cuprite (cuprous oxide), Cl replacing O next to H at an interstitial site (Cl_{O}–H_{i}), charge 0, C1 symmetry, local vibrational mode: the highest of 3, mainly a stretch of Cu-H; r²SCAN (remark: the structure may be metastable in r2SCAN; may depend on the cell's size and k-points); isotope shift of the harmonic wavenumber (D in place of the defect's H): -448.9 cm-1; harmonic H/D wavenumber ratio (D in place of the defect's H): 1.404
clean Si0.5Ge0.5(100)-p(2×2) with buckled dimers, etch step (*GeI)(*Si)2SiI → (*Si)2SiI2 + *Ge (I moving from its neighbour; once the site has reacted with 1 I2), in-plane cell area of 1.22 nm²; HSE06-D3(BJ)//r²SCAN+rVV10 (remark: not checked against measurements; one random arrangement of the alloy; other bonds change too); reaction energy (to the product, at the best site found): 2.82 eV
freestanding (0001)-oriented film of wurtzite ZnO (P63mc, 7 cation layers thick), 2×2 cell, 2 OH⁻ on the positive face and 2 H⁺ on the negative face, 1 Mg substituting Zn per 36 Å² cell, dopants in the middle layers; r²SCAN+rVV10 (remark: not checked against measurements; sensitive to the arrangement of H; its sign can depend on which middle layer the dopants took); change on doping in the vacuum-level step (polarization's positive face minus polarization's negative face): 0.02 eV
F/AlN(0001) at θ = 0.75 F per surface Al, C atom (bonded to 3 H and C; C-C 1.55 Å) of intact adsorbed ZnEt2, areal coverage of 1.00 per square nanometer; PBEsol ΔSCF on r²SCAN+rVV10 geometries (remark: its lab check passed, but had no case like this; the slab has an unscreened polarization field; the slab's own field lowers the top's lines by roughly 0.55 eV against the substrate's; at best metastable, as a reacted form is lower; a bond of the surface opens); core-level C 1s binding energy (from the vacuum level of the adsorbate-free surface, calibrated to one measured line): 291.40 eV
clean bixbyite In2O3(111) surface, Si atom (in Cl2HSi; bonded to H and 2 Cl, and to O of the surface) of reacted SiHCl3 (split into Cl2HSi (on O) and Cl (on In)), areal coverage of 0.56 per square nanometer; r²SCAN on r²SCAN+rVV10 geometries (remark: other products may be lower); Bader charge of Si (ground state): 2.90 e; Bader charge of Si (with the core hole, counting its charge): 2.45 e; adsorbate's gain of Bader electrons with the core hole (which overstates the charge transfer): 0.32
amorphous oxide of In and Ga in the atomic ratio 2:1, In atom (bonded to 6 O; 3.81 Å from the defect) at interstitial H (charge -1; as H on metal; nearest metals In at 1.8 Å, In at 2.0 Å, Ga at 2.4 Å, Ga at 3.3 Å and Ga at 3.6 Å); LAK on r²SCAN geometries (remark: such values missed their lab check, which had only other elements; a learned potential made the glass; usually not the lowest form at this charge); quadrupole coupling C_Q of ¹¹⁵In: 186 MHz
gas-phase dissociative electron attachment e⁻ + Se(NH2)(NHtBu) → Se(NH2) + NHtBu⁻; B2GP-PLYP-D3(BJ)//ωB97X-D3(BJ) (remark: not checked against measurements); thermochemical threshold energy at 0 K: 1.43 eV
amorphous SiO2 with a surface OH concentration of 4.1 per nm², reaction O-H* + O-SiHMe2* → (O)2SiMe2* + H2 (later ligand exchange; following O-H* + SiH2Me2 → O-SiHMe2* + H2; the grafted Si is bonded to one O of the surface), surface supercell of 1.45 nm²; transition-state theory on r²SCAN+rVV10 (remark: this method missed its lab check on barriers; one patch of a glass that a learned potential made); log10 of the rate constant of crossing the barrier in s⁻¹ (100 °C): -7.8; log10 of the rate constant of crossing the barrier in s⁻¹ (200 °C): -3.8; log10 of the rate constant of crossing the barrier in s⁻¹ (300 °C): -1.2; log10 of the rate constant of crossing the barrier in s⁻¹ (400 °C): 0.6
monoclinic zirconia, C at an interstitial site (C_{i}), total magnetic moment 0 μB for q = +4 and 1 μB for q = +3, metastable configuration at q = +4; HSE06 + one-dimensional multiphonon theory (remark: one charge is never the lowest (negative U); the host also self-traps holes; the repulsion is overstated; depends on where the coupling is taken; such values missed their lab check badly, and real capture can be far faster); direct multiphonon capture cross-section at 300 K (hole capture at charge +3): 2.5e-21 cm²; direct multiphonon capture cross-section at 150 K (hole capture at charge +3): 2.6e-23 cm²; direct multiphonon capture cross-section at 450 K (hole capture at charge +3): 2.5e-20 cm²; direct multiphonon capture coefficient at 300 K (hole capture at charge +3): 1.6e-14 cm³/s; activation energy of the capture cross-section near 300 K (hole capture at charge +3): 0.15 eV
W diffusion along the Σ7 (0001) twist grain boundary in hcp Ru; r²SCAN (remark: this method missed its lab check); activation energy including any defect formation (along [3-1-20]): 3.47 eV; activation energy including any defect formation (along [-15-40]): 3.47 eV; activation energy in the easiest direction minus the bulk's: -1.79 eV; activation energy in the easiest direction minus the bulk's, plus the segregation energy: -1.93 eV
the reactant complex of the gas-phase reaction Al(CH3CH(CH3)O)(CH3)2 + SiF(OSiH3)3 → Al(CH3CH(CH3)O)(CH3)F + Si(CH3)(OSiH3)3, singlet; second reactant: a molecular model of a fluoride; surface modeled: silica; ωB97M-V//ωB97X-D3(BJ) (remark: not checked against measurements); enthalpy at 298 K relative to the separated reactants: -96.5 kJ/mol
NbN [P-6m2], Be migration by the vacancy mechanism, on Nb's site, paired with a vacancy of Nb, rich limits set by the pure elements or spontaneous vacancies, ignoring other compounds; RPBE on r²SCAN geometries (remark: the same calculation in r2SCAN missed its lab check; diffusion in real samples may be far faster); activation energy of diffusion with equilibrium vacancies (Nb-rich): 4.39 eV; activation energy of diffusion with equilibrium vacancies (N-rich): 2.48 eV
the gas-phase oxidative addition IrH(CO)3 + SiH2Cl2 → IrH(SiH2Cl)Cl(CO)3; CCSD(T)//ωB97X-D3(BJ) (remark: the same calculation in ωB97M-V missed its lab check on transition metals' reaction enthalpies); reaction enthalpy at 298 K: -45.6 kJ/mol
Ca,Mo-codoped polar orthorhombic ZrO2 (Pca2₁) with 6.25% Ca and 6.25% Mo on the cation sites, stress-free, single Zr28Ca2Mo2O64 special quasirandom structure, collective polarization reversal through the nonpolar tetragonal intermediate; r²SCAN+rVV10; mean travel of the anions relative to the cations: 0.557 Å; effective charge of an anion over its travel: -1.99 e
rutile titanium dioxide [P4_2/mnm], Zn replacing Ti (Zn_{Ti}), charge -1, spin 1/2, about Cs symmetry, nucleus: Zn with 6 O at 2.05 to 2.11 Å, part of the defect, 2.11 Å from the atom with the most spin; HSE06 (remark: this charge is never the stable one; the isotropic part lacks core polarization); isotropic ⁶⁷Zn hyperfine coupling a: -9.97 MHz; axial ⁶⁷Zn hyperfine coupling b (A∥ = a + 2b): -0.54 MHz
SiO2 on (110) silicon, Si atom (bonded to 3 Si at 2.36 to 2.51 Å; 2.1 Å from the defect's centre; 8.9 Å into the Si from the interface) at a Si vacancy (charge 0; 8.6 Å into the Si from the interface) in a stack; PBEsol ΔSCF on HSE06 geometries (remark: atoms' shifts narrowly missed their lab check; one small model of the interface; the frozen core made Si's shifts 12% too large in test molecules); core-level Si 2p binding-energy shift (relative to the same atom without the defect): 0.03 eV; initial-state part of the Si 2p shift (relative to the same atom without the defect): 0.48 eV; final-state (screening) part of the Si 2p shift (relative to the same atom without the defect): -0.45 eV